DFT results

At the PBEsol level, a kink in a ledge lying along [1$\bar{1}$1] on the (110) surface plane of RuAl (Pm$\bar{3}$m, #221) (unreconstructed stepped (6 5 $\bar{2}$) surface, kink–kink distance 8.6 Å, terrace width 8.0 Å, kink enriched in aluminum by 0.5 atoms with respect to bulk and terrace stoichiometry, the Al atom having 12 neighbours inside 3.09 Å) shows an outward relaxation perpendicular to the vicinal surface relative to the bulk-terminated position of 0.01 Å and an average bond length change relative to bulk of -0.4 %.
Experiment gives NbSi2 (P6222) a = 4.8, c = 6.59 Å (C40). According to RPBE, NbSi$_{2}$ (P6$_{2}$22, #180) (C40-structured) has a cell length a of 4.832 Å and a unit-cell parameter c of 6.639 Å.
At the harmonic transition-state theory on RPBE//rev-vdW-DF2 level, the reaction RuCl4* → RuCl3* + Cl* on Ru(0001) precovered with 23.6 B per nm² (1.02 nm² cell) (remark: the surface itself rearranges; a bond is so stretched that an adsorbate may be little more than its pieces; an adsorbed state may be short-lived; the layer has a lower arrangement that the search missed; the barrier may be far too high, as the path may not begin at the reactant's lowest pose; the layer rearranges into a higher form than its reference, and a lower one may exist; the search may have missed a lower arrangement of the layer; may be too fast, as any rise to the separated fragments isn't counted) shows a 200 °C forward rate constant, log10(k/s⁻¹) of 9.4, a 300 °C forward rate constant, log10(k/s⁻¹) of 10.0 and a 400 °C forward rate constant, log10(k/s⁻¹) of 10.4.
According to HSE06-D3(BJ)//r2SCAN+rVV10, the etch step *AlF2 + *O + HF(g) + HF(g) → *AlF2-F + *O-H + HF(g) (HF splitting its H-F bond over AlF2 and O, with a second HF as the proton's relay) on non-crystalline Al$_{2}$O$_{3}$ bearing 7.2 fluorine atoms per nm² (initial coordination shell of the Al atom at the site: 2 F at 1.65 and 1.72 Å, 2 O at 1.79 and 1.82 Å, supercell area 1.11 nm²) (remark: not checked against measurements; one patch of a glass that a learned potential made; one site of one small amorphous model; other bonds change too; the surface is metastable, as it has a lower form) has an E(separated products) − E(separated reactants) at the best site found of -1.95 eV.
At the ωB97X-D3(BJ) level, the reactant complex of the gas-phase protolysis Al(CH3CH(CH3)O)(CH3)2 + CH3CH2OH → Al(CH3CH(CH3)O)(CH3CH2O)(CH3) + CH4 (spin singlet) shows a r_Al–C (bond cleaved in the reaction) of 1.97 Å, a bond order (Mayer) of the Al–C bond broken on going from reactants to products of 1.06, a r_H–O (bond cleaved in the reaction) of 0.97 Å, a bond order (Mayer) of the H–O bond broken on going from reactants to products of 0.90, a r_Al–O (bond formed during the reaction) of 1.98 Å and a Mayer bond order of the Al–O bond formed in the reaction of 0.47.
According to r2SCAN, the complex formed by a Zn monovacancy and a N-for-O substitution in InGaZnO$_{4}$ (P2/m, #10) (cation-ordered structure, O site coordinated by 2 Ga + 2 Zn (mean distance 1.99 Å), total magnetic moment 2 μB for q = +1 and 1 μB for q = 0) (remark: one charge is never the lowest (negative U); such values missed their lab check) has a ΔE$_{rel}$ at q = +1, initial geometry q = 0 of 1.18 eV, a Huang–Rhys factor for lattice relaxation after the charge-state change 0 → +1, evaluated in charge state +1 of 35, an energy of the effective phonon mode at charge +1, 1D configuration coordinate for the +1/0 transition of 29 meV and an energy of the effective phonon mode at charge 0, 1D configuration coordinate for the +1/0 transition of 31 meV.
At the BEEF-vdW on rev-vdW-DF2 geometries level, an ordered monolayer of the phosphonic acid C8H19O3P (R-PO(OH)2 → RPO3H* + H*, R = octyl, H* on a surface anion) on unmodified GaN (10$\bar{1}$0) surface (molecules packed at 4.06 per nm², 2 to a cell) (remark: this kind of calculation missed its lab check; such changes were mostly too negative; protons moved, so the layer isn't quite the equation's product) shows a ΔWF upon coating (vacuum-level offset, band bending not included) of 0.62 eV.
At the B3LYP-D4/C-PCM with 12 explicit outer waters level, [Zn(C$_{2}$H$_{4}$NO$_{2}$)$_{3}$]⁻ dissolved in water (octahedral, singlet, ligand bound by 3 amine N and 3 carboxyl O; ligand, in any protonation state: glycinate) shows an average bond distance between Zn and the amine N of the ligand of 2.148 Å, a mean Zn–O_carboxyl distance of 2.166 Å, a number of H-bonds donated to outer-shell waters of 4 and a number of H-bonds accepted by the solute from the outer waters of 8.
At the transition-state theory on r2SCAN+rVV10 with PBEsol's prefactor level, one adsorbed antimony atom at a step with a triangular microfacet (B type) on the (0001) surface of hafnium (remark: this method missed its lab check on barriers; the program warned about an electronic state; the slab's magnetism may be an artefact; the prefactor is assumed, and may be tenfold off; only a scale, as the barrier is under 3 kT) shows a single-path rate of adatom descent at the step via atomic exchange at 250 °C of 1.4e+11 s⁻¹ and a single-path rate of adatom descent at the step via atomic exchange at 400 °C of 2.5e+11 s⁻¹.
At the HSE06 ΔSCF on r2SCAN+rVV10 geometries level, an N atom (in C10H30N5Ta; bonded to 2 C and Ta, and to Hf of the surface; N-C 1.48 Å, N-Ta 2.70 Å, N-surface Hf 2.25 Å) of reacted Ta(NMe2)5 (split into C8H24N4Ta (on Hf and O) and C2H6N (on Hf)) on bare monoclinic HfO2(001) (coverage 0.95 per nm²) (remark: its lab check passed, but had no case like this; the surface is metastable, as it has a lower form; includes a rearrangement of the slab; other products may be lower) shows a N 1s core ionization energy (relative to the vacuum level of the surface with no adsorbate, calibrated using one experimental peak) of 402.97 eV.
According to rev-vdW-DF2, detachment of C$_{6}$H$_{6}$ from surface-bound Mo(C$_{6}$H$_{6}$), with both C$_{6}$H$_{6}$ and Mo staying adsorbed, on Mo(321) (remark: this method missed its lab check; an adsorbate's ring lies on the surface, and has nearly left its metal) has an E$_{a}$ from the adsorbed reactant of 0.43 eV.
At the LC-ωPBE-D3(BJ)/SMD//B3LYP-D4 level, the aqueous ZrF$_{3}$-OZr(OH)$_{3}$ + HF + H$_{3}$O⁺ reaction (Zr–O cleavage, ZrO$_{2}$ cluster model) (+3 explicit H2O, 1 M etchant in already associated form, alternative to the lowest route found, entering ligand binds the metal first) (remark: this method missed its lab check; the metal has fewer neighbors than in many solids, so may react far more easily than its film; the metal may hold too few waters; ωB97M-V's barriers on metals are below measured ones; forms with a further bridge, which can be much lower, were left out) shows a ΔG‡ at 25 °C (maximum rise in G from the reactants or any prior minimum) of 43.3 kJ/mol.